Calculated properties

We ran MACE-MPA-0 (machine-learned potential) on hexagonal TaNiCo [P6<sub>3</sub>/mmc, hexagonal] and found that its formation energy is -0.22 eV/atom. When cubic ScPdAg<sub>4</sub> [F-43m, cubic] is calculated with DFT-PBEsol, the formation energy is -0.12 eV/atom. We ran DFT-r2SCAN on tetragonal ZrTaW<sub>2</sub>Ge<sub>2</sub> [P4mm, tetragonal] and found that its formation energy is -0.24 eV/atom. We ran PBEsol+D3(BJ) on Ga3AlN2P2 [Cmm2] (remark: doubtful: it includes the strain energy of another functional's geometry) and found that its formation energy is -0.37 eV/atom. We ran vdW-DF-cx on monoclinic YScAg<sub>4</sub> [C2/m, monoclinic] and found that its formation energy is -0.33 eV/atom. When NaMg2AlTe4 [I-42m] is calculated with DFT-PBEsol, the formation energy is -0.71 eV/atom. We ran vdW-DF-cx on monoclinic CsVBr<sub>6</sub> [C2/m, monoclinic] (remark: doubtful: it includes the strain energy of another functional's geometry) and found that its formation energy is -1.19 eV/atom. We ran DFT-PBEsol on trigonal GaAlWO<sub>6</sub> [P-31c, trigonal] and found that its formation energy is -2.28 eV/atom. We ran DFT-PBEsol on tetragonal Mg<sub>3</sub>ZrIr<sub>4</sub> [P4/mmm, tetragonal] and found that its formation energy is -0.49 eV/atom. We ran DFT-r2SCAN on monoclinic In<sub>2</sub>GaAlSb<sub>3</sub>P [Cm, monoclinic] and found that its formation energy is -0.26 eV/atom. When cubic Ba<sub>2</sub>SnSbO<sub>6</sub> [Fm-3m, cubic] is calculated with OFR2, the formation energy is -2.22 eV/atom. When Cs2LiSb [F-43m] is calculated with DFT-HSE06, the formation energy is -0.33 eV/atom.